CB electrons in Sr2CrO5 (C2/m) was studied in r2SCAN with spin–orbit coupling (remark: The undoped crystal's own electrons and holes change the coefficient by 10 μV/K or more up to 10¹⁸ per cm³ at 600 K and up to 10¹⁹ at 900 K, and the second set's often at heavier doping and lower temperature too. Those values, of which some even have their sign reversed, hang on the gap, and on giving electrons and holes the same relaxation time. r2SCAN usually makes a gap too narrow. HSE06 gives these bands a gap of 2.13 eV; The electrons are so heavy that they may hop rather than move in bands, which the calculation assumes), where its Seebeck coefficient at 600 K (doping 1e+18 per cm³) equals -828 μV/K, its Seebeck coefficient at 600 K (doping 1e+19 per cm³) equals -654 μV/K, its Seebeck coefficient at 600 K (doping 1e+20 per cm³) equals -455 μV/K and its Seebeck coefficient at 600 K (doping 1e+21 per cm³) equals -256 μV/K.